Calculated properties

formula & space group & system & method & remark & result \\
\hline
Ca-Zr co-doped wurtzite AlN with 4.17% Ca and 4.17% Zr on the cation sites & - & 0 GPa, one Al44Ca2Zr2N48 quasirandom supercell, spatially uniform +P to −P switching through P6_3/mmc & HSE06 on r2SCAN+rVV10 geometries & not checked against measurements & polarization switching barrier 200.2 meV per formula unit \\
amorphous InGaZnO4 of low density (5.53 g/cm³) & - & O atom (bonded to 1 In, 1 Ga and 1 Zn; 3.11 Å from the defect) at an O vacancy holding one H (charge -1; as H on metal; the missing O was bonded to 1 In, 1 Ga and 2 Zn; nearest metals Ga at 1.9 Å, Zn at 2.0 Å, In at 2.2 Å, Zn at 2.7 Å and Ga at 3.5 Å) & DFT-r2SCAN & not checked against measurements; a learned potential made the glass; it may ionize in a larger cell; metals trap two of the electrons, and in HSE06 such forms are almost never as stable as charge +1; without the cell's charged background, about 0.2 eV higher per unit of positive charge; with the core hole its sign may differ & initial-state O 1s core-level shift (CLS) from the mean O binding energy in the defect-free film 0.00 eV; initial-state contribution to the O 1s binding energy shift, referenced to the same atom with no defect present 0.02 eV \\
α-BeO & - & Mg substituting for Be (Mg_{Be}), charge state -2, free-carrier scattering neglected, defect concentration 1 × 10²⁰ cm⁻³ & HSE06 (partly with r2SCAN force constants) + T-matrix and Boltzmann transport & the same calculation in r2SCAN missed its lab check on dopants that give free carriers & mean rate of pure mass-difference scattering of phonons by defects at 3 THz 0.15 ns⁻¹; mean rate of pure mass-difference scattering of phonons by defects at 4 THz 0.54 ns⁻¹; mean rate of pure mass-difference scattering of phonons by defects at 6 THz 4.0 ns⁻¹; mean rate of pure mass-difference scattering of phonons by defects at 8 THz 25 ns⁻¹; mean rate of pure mass-difference scattering of phonons by defects at 12 THz 45 ns⁻¹; mean rate of pure mass-difference scattering of phonons by defects at 16 THz 65 ns⁻¹ \\
cubic AlP & - & Ge substituting for P (Ge_{P}), -1 charge state, 1 × 10²⁰ defects per cm³, at 300 K within the relaxation time approximation, excluding scattering by free carriers & PBEsol (partly with r2SCAN force constants) + T-matrix and Boltzmann transport & the same calculation in r2SCAN missed its lab check on dopants that give free carriers; the defect's scattering is probably a little low & phonon frequency at 50% cumulative lattice thermal conductivity 2.1 THz; phonon MFP at 50% thermal conductivity accumulation 200 nm \\
bond-breaking step that turns adsorbed AlHI2 into adsorbed AlHI plus iodine adatom on Al/Ir-terminated IrAl(110) & - & - & harmonic transition-state theory on rev-vdW-DF2 & this method missed its lab check on barriers; a bond is so stretched that an adsorbate may be little more than its pieces; the barrier may be too low, as DFT didn't follow the whole path & log10 of the forward rate coefficient in s⁻¹ at 200 °C 9.8; log10 of the forward rate coefficient in s⁻¹ at 300 °C 10.2; log10 of the forward rate coefficient in s⁻¹ at 400 °C 10.5; log₁₀(k_−1/s⁻¹), reverse step, per site with θ = 1 for each reacting adsorbate, T = 300 °C 6.1 \\
hexagonal BN & - & Gd substituting for B (Gd_{B}) & r2SCAN+rVV10 with HSE06 band edges + a polaron self-interaction correction & may be too deep; the host's gap may be too narrow; 4f levels left out & (1+/0) charge transition level above the VBM 1.18 eV; (1+/0) charge transition level below the CBM 4.33 eV \\
w-ZnO(0001) capacitor (Al(111) electrodes, shorted, V = 0) & - & 8 cation planes thick, fcc Al strained to fit the film, single domain & PBEsol on r2SCAN+rVV10 geometries & the same calculation in HSE06 missed its lab check; an electrode reconstructed; an interface reacted; sensitive to the k-mesh; carriers spilled into the film in r2SCAN+rVV10, so barriers and fields reflect a pinned band edge, not the interface & n-type SBH (polarization away from the interface) -0.73 eV; electron Schottky barrier height with polarization pointing toward the interface -0.71 eV; hole injection barrier at the electrode from which the polarization points away 1.43 eV; Φ_p (P pointing toward the interface) 1.42 eV \\
O₂Si≡Si• centre near the SiO2/Si(001) interface, model 2 & - & 0.9 angstroms inside the SiO2 (amorphous) from interface 1 & HISS & one site in one model; shallow levels aren't counted; the defect moves or rebonds away from this site & equilibrium charge state for any Fermi level position in the Si gap 1 e \\
In(NMe2)3 adsorbed on bare bixbyite In2O3(111) & - & undissociated, 0.56 molecules/nm² & r2SCAN+rVV10 & not checked against measurements; counts from the monomer, though the vapour can be largely dimers & E_slab+ads − E_slab − E_ads,free -4.04 eV \\
SiHCl3 adsorbed on the Rh(111) surface & - & - & rev-vdW-DF2 & some starts fell apart, so it may be short-lived & ΔZPE of adsorption 0.01 eV; net adsorbate charge (Bader partitioning of the electron density) 0.02 e; change in work function due to adsorption of one adsorbate per 1.01 nm² -0.95 eV; harmonic ν_max of the adsorbate 2229 cm^-1 \\
Si0.5Ge0.5(100)-(2×1), with one Cl on each dimer atom & - & etch step (*Si)SiCl3 → *SiCl + SiCl2(g) (SiCl2 leaving; once the site has reacted with 2 Cl2), 1.22 nm² cell & r2SCAN+rVV10 & this method missed its lab check on barriers; includes the strain of a crowded layer; one random arrangement of the alloy & activation energy barrier 0.86 eV; reverse activation barrier relative to the adsorbed products 0.22 eV \\
Ru & Fm-3m, #225 & Ge solute atom at an Ru lattice site, coherent TB on (111), & PBEsol on r2SCAN geometries & not checked against measurements; the reference site may not be converged & segregation energy at the site closest to the fault plane (negative = bound) 0.147 eV; segregation energy at the lowest-energy site near the fault (negative = bound) -0.035 eV \\